Simulation summary

Within r²SCAN+rVV10, the band of the umbrella of CH3 bonded to N (mixed with the antisymmetric deformation of CH3 bonded to Si; 2 modes per cell) at the reacting site after the step SiMe3(NMe2) → SiMe3* + NMe2* on bare Ag(111) (1.2 nm² cell) (remark: not checked against measurements; the product may have lower forms) is found to have an IR intensity per cell with the field normal to the surface of 0.4 km/mol.